| Formula | Space group | Case | Functional | Remark | Result |
|---|---|---|---|---|---|
| RbLi6B2O6F | Pnma | T = 300 K | r²SCAN | - | 50% quantile of the κL-weighted phonon frequency distribution for a 100 nm grain size 93 cm⁻¹; 90% quantile of the κL-weighted phonon frequency distribution for a 100 nm grain size 288 cm⁻¹ |
| ZrHfC2 | P4/mmm | T = 300 K | r²SCAN | metallic, and in good metals electrons carry most of the heat; the lattice part leaves out scattering by electrons, so may be too high | κel at 300 K from the Wiedemann–Franz relation 44 W/m-K; lattice contribution to the thermal conductivity parallel to a 42 W/m-K; κL,b 42 W/m-K; lattice thermal conductivity along the c axis 30 W/m-K |